DFT results

formula & symmetry & case & theory & remark & result \\
\hline
Y₂CuSe & R-3m & neutral Cu_Y, 28-atom cell & HSE06 & - & density of states N(E) averaged over approximately E_F ± 0.4 eV 0.570 states/eV per atom \\
YAlO₃ (yttrium orthoaluminate) & R-3c & neutral Al_Y, 40-atom cell, from the pure elements & HSE06 & - & formation energy 3.50 eV \\
Ti₂FeIr & Fm-3m & neutral V_Ir, 32-atom cell, from the pure elements & r2SCAN & doubtful & formation energy 3.48 eV \\
SrRh₆SbAs₃ & P-6m2 & neutral Srᵢ, 33-atom cell & r2SCAN+SOC & - & density of states N(E) averaged over approximately E_F ± 0.4 eV 0.457 states/eV per atom \\
TaFeB4 & P6/mmm & (11-20) surface, 4.6 Å film & PBEsol+DMFT & - & long-time d-shell moment in the paramagnet (maximum over sites) 0.928 Bohr magnetons; max. instantaneous d moment 1.902 Bohr magnetons; quasiparticle mass enhancement 2.275 \\
Ti4RhPd & P4/mmm & - & r2SCAN & - & density of states N(E) averaged over approximately E_F ± 0.4 eV 0.651 states/eV per atom \\
KBiSeTe(11-20) slab & R3m & 6.6 Å film & GAM & - & VBM depth below vacuum 4.29 eV \\
Fe₄NiPt₅Cu₂ & I4/mmm & - & SevenNet-0 (machine-learned potential) & - & E_f -0.13 eV/atom \\
MnNi3Se4 & P-43m & - & MS1 & doubtful: it includes the strain energy of another functional's geometry & E_f -0.26 eV/atom \\
L12 Pt₃Al & - & In_Pt, 1 in 24 & HSE06 & doubtful: it includes the strain energy of another functional's geometry & substitution energy -0.55 eV \\
YGaN2 & P3m1 & (11-20) surface, 5.3 Å film & PBEsol & - & VBM depth below vacuum 3.81 eV \\
Ga₇P₃As₃Sb & R3m & Al_Ga (site 5 of 7), 1 in 21 & r2SCAN+D3(BJ)-ATM+SOC & doubtful: it includes the strain energy of another functional's geometry & substitution energy -0.39 eV \\